We ran HSE06 on an interstitial rhodium atom in 4H-SiC (net spin 0 μB at charge +3 and 1 μB at charge +2) (remark: such energies were too low in their lab check) and found that its vertical emission energy if radiative (electron capture at charge +3) is 2.12 eV, its vertical photoionization energy (electron release from charge +2) is 2.97 eV, its vertical emission energy if radiative (hole capture at charge +2) is 0.17 eV and its vertical photoionization energy (hole release from charge +3) is 1.02 eV. When La on Hf's site next to interstitial H in monoclinic HfO2 in P21/c (net spin 0 μB at charge 0 and 1 μB at charge -1) is calculated with HISS (remark: one charge is never the lowest (negative U); the host also self-traps holes; such values missed their lab check), the vertical emission energy if radiative (hole capture at charge -1) is 5.25 eV. When an interstitial iridium atom in β-Si3N4 (net spin 1 μB at charge -2 and 0 μB at charge -3, in a metastable form at charge -3) is calculated with HISS (remark: one charge is never the lowest (negative U); such values missed their lab check), the vertical emission energy if radiative (electron capture at charge -2) is 0.68 eV, the vertical photoionization energy (electron release from charge -3) is 2.21 eV, the vertical emission energy if radiative (hole capture at charge -3) is 4.41 eV and the vertical photoionization energy (hole release from charge -2) is 5.95 eV. When an interstitial carbon atom neighboring an interstitial oxygen atom in diamond cubic Si in Fd-3m (net spin 1 μB at charge +1 and 0 μB at charge 0) is calculated with HSE06 (remark: such energies were too low in their lab check), the vertical emission energy if radiative (electron capture at charge +1) is 0.65 eV, the vertical photoionization energy (electron release from charge 0) is 0.86 eV, the vertical emission energy if radiative (hole capture at charge 0) is 0.28 eV and the vertical photoionization energy (hole release from charge +1) is 0.49 eV. We ran r²SCAN on a magnesium substitutional on silicon neighboring a tin substitutional on silicon in α-quartz SiO2 (net spin 1 μB at charge +1 and 0 μB at charge 0) (remark: it has rearranged away from the named sites; the same atoms are lower as another defect; such energies were too low in their lab check) and found that its vertical emission energy if radiative (electron capture at charge +1) is 4.06 eV and its vertical photoionization energy (hole release from charge +1) is 2.55 eV. When a germanium substitutional on nitrogen in wurtzite GaN (net spin 1 μB at charge +4 and 2 μB at charge +3, in a metastable form at charge +4) is calculated with HSE06 (remark: it has rearranged away from the named sites; one charge is never the lowest (negative U); the same atoms are lower as another defect; the spin is unsure; a lower electronic state was found; such energies were too low in their lab check), the vertical emission energy if radiative (electron capture at charge +4) is 1.07 eV and the vertical photoionization energy (hole release from charge +4) is 2.15 eV.